Simulation summary

Within SG4, LiTaRuSi (F-43m) is found to have a volume per atom of 13.4 A^3/atom. PdNi5B2 (Immm) was studied in PBEsol+DMFT, where its largest local d moment surviving at long times in the paramagnet equals 0.153 μ_B, its largest unscreened (instantaneous) d-shell local moment equals 1.041 μ_B and its quasiparticle mass enhancement equals 1.391. Ca₂RhO₄ (I4/mmm) was studied in r2SCAN meta-GGA, where its ρ_calc equals 4.669 g cm⁻³, its average nearest-neighbor distance ⟨dNN⟩ equals 2.033 Å and its unit-cell parameter c equals 12.03 Å. In2BiO5 (C2/c) was studied in MACE-MPA-0 (machine-learned potential), where its bulk elastic modulus equals 121 GPa. Within SevenNet-l3i5 (machine-learned potential), VZnCd₂Ga₃ (C2/m) is found to have a volume per atom of 18.2 A^3/atom. La2Mo2C3 (C2/m) (-1.5% biaxial strain in the (100) plane) was studied in r2SCAN meta-GGA, where its lattice parameter a equals 12.56 Å, its length of lattice vector b equals 3.430 Å, its unit-cell parameter c equals 5.916 Å, its ρ_calc equals 7.380 g cm⁻³, its average nearest-neighbor distance ⟨dNN⟩ equals 2.214 Å and its min. La–1NN distance equals 2.572 Å. Within DFT-LDA, CuAgPtNiAl4 (Pmmm) is found to have an electronic density of states near the Fermi level (within about 0.2 eV) of 0.216 states/eV per atom. Within LDA+SOC, VCo₄Al₃ (P4/mmm) is found to have an electronic density of states near the Fermi level (within about 0.2 eV) of 0.986 states/eV per atom, a max. atomic spin moment ms of 0.353 μ_B and a magnitude of the largest atomic orbital magnetic moment of 0.009 μ_B. pseudowollastonite-type strontium metasilicate (-1.5% biaxial strain in the (010) plane) was studied in HSE06 hybrid DFT, where its theoretical direct gap Eg,dir equals 6.540 eV. Within rVV10, C₁₄H₁₀N₂ (P2₁/c) (at 0.5 GPa) (remark: doubtful: the cell may not be fully relaxed; without LO-TO splitting) is found to have a maximum zone-center phonon frequency (no LO-TO splitting) of 3456 1/cm. ordered Sn₁.₅Si₁.₅Pb (P3m1) was studied in MACE-MPA-0 (machine-learned potential), where its elastic stiffness constant C44 equals 15.47 GPa, its νH equals 0.338, its speed of sound (longitudinal, polycrystalline) equals 3.507 km s⁻¹, its transverse wave speed cT in a polycrystalline solid equals 1.734 km s⁻¹ and its Debye temperature (elastic) equals 185.0 K. Au₂SbSe (R-3m) was studied in BLYP, where its electronic density of states near the Fermi level (within about 0.2 eV) equals 0.434 states/eV per atom and its average vF equals 8.126 10⁵ m/s. Within DFT (PBEsol), Ti₆Si₂BC (C2/m) is found to have a ΔEf of -0.74 eV atom⁻¹. Within r2SCAN meta-GGA, Sc₆Co₂Ru₃ (Immm) is found to have a bulk elastic modulus of 120 GPa. ordered Ta₀.₅Nb₀.₅Pt₇ (P-1) was studied in r2SCAN meta-GGA, where its ΔEf equals -0.43 eV atom⁻¹. SnCl₃Br (Pmn2₁) (at 0.5 GPa) was studied in r2SCAN+D3(BJ), where its hole conductivity effective mass (directional harmonic mean) equals 1.792 mₑ. Within rev-vdW-DF2, Al2SeSCl2 (Pm) (remark: without LO-TO splitting) is found to have a maximum zone-center phonon frequency (no LO-TO splitting) of 558 1/cm. Within GAM, TaW5Ti (Fmm2) is found to have a ΔEf of -0.01 eV atom⁻¹. beta-oxygen (O) (+1% biaxial strain in the (0001) plane) was studied in r2SCAN meta-GGA, where its total magnetic moment per atom equals 1.00 μ_B/atom. Within DFT (PBEsol), B1 aluminium nitride (-0.75% uniaxial strain along [001]) is found to have a hole conductivity effective mass (directional harmonic mean) of 0.627 mₑ, an energy relative to the unstrained structure of 0.564 meV atom⁻¹ and a uniaxial normal stress (compression negative) of -2.951 GPa. Ag₂GaAsSe₄ (I-4) was studied in SCAN+rVV10, where its theoretical band-gap energy equals 0.95 eV. Within DFT (PBEsol), Cd₂ZnS₂Se (P3m1) (at 1.5 GPa) is found to have an average electron effective mass of 0.10 mₑ. tantalum monoboride (Fm-3m) was studied in PET-OMAD-S (machine-learned potential), where its speed of sound (longitudinal, polycrystalline) equals 5.942 km s⁻¹, its transverse wave speed cT in a polycrystalline solid equals 3.590 km s⁻¹ and its Debye temperature (elastic) equals 517.2 K. Ni2CuIn4 (R-3m) was studied in DFT (PBEsol), where its ΔEf equals -0.04 eV atom⁻¹.